Calculated properties

[MACE-MPA-0 (machine-learned potential)] Lu2ScAlO6 (R3): G_Hill = 82.31 GPa, Young's modulus (Voigt–Reuss–Hill average) = 207.9 GPa, frequency of the highest optical mode at Γ in the computed cell = 669.5 cm⁻¹, E − E(R-3 order, 73% unlike pairs) = 24.14 meV/atom, VRH Poisson's ratio = 0.263, longitudinal sound speed in the polycrystalline material = 5.910 km s⁻¹
[r²SCAN] Fe-Ir-Pt-Ni compound Fe3IrPtNi (P4mm) (remark: not the ground state): net magnetic moment μ = 1.89 μB per atom
[MACE-MPA-0 (machine-learned potential)] chromium monocarbide (P-6m2), using the WC cell parameters: G_Hill = 61.33 GPa, Young's modulus (Voigt–Reuss–Hill average) = 154.8 GPa, elastic stiffness c11 = 224.7 GPa, elastic stiffness c12 = 42.27 GPa, elastic stiffness c13 = 34.52 GPa, elastic stiffness c33 = 309.7 GPa
[LDA] CrS2 (Fd-3m): DOS near EF (about ±0.4 eV) = 0.681 states/eV per atom, spin polarisation near the Fermi level = 74.04 %, highest spin magnetic moment among all atomic sites = 2.374 μB
[LDA] CoAl7 (Pmmm), +0.5% biaxial strain in the (001) plane: volume = 14.3 Å³ per atom
[PBE] lead hafnate (Amm2), using the PbTiO3 cell parameters: mean NN distance = 2.066 angstrom, Hf-site bond length averaged over the 4 nearest neighbours = 1.981 angstrom
[PBE+D3(BJ)] zirconium platinum sulfide (ZrPtS4) (P3m1): computed bandgap = 0.38 eV
[PBEsol] strontium manganese titanium selenide (SrMnTiSe4) (Imma): net magnetic moment μ = 0.71 μB per atom
[LDA] nickel(II) oxide, free-standing 2D crystal: DOS near EF (about ±0.4 eV) = 1.067 states/eV per atom, spin polarisation near the Fermi level = -29.38 %, highest spin magnetic moment among all atomic sites = 0.606 μB, frequency of the highest optical mode at Γ in the computed cell = 629.2 cm⁻¹
[PBEsol] B4As3Sb (Cm), -2% biaxial strain in the (001) plane (remark: doubtful): ε(0) = 10.5
[r²SCAN] niobium vanadium nitride (NbVN2) (P-6m2): DOS near EF (about ±0.4 eV) = 0.269 states/eV per atom
[PBEsol] Zn5S4Se (R3m), uniaxially strained by +2% along [0001], zero transverse strain: mean NN distance = 2.351 angstrom, shortest Se–neighbor distance in the first coordination shell = 2.409 angstrom, longest Se bond length in the first coordination shell = 2.466 angstrom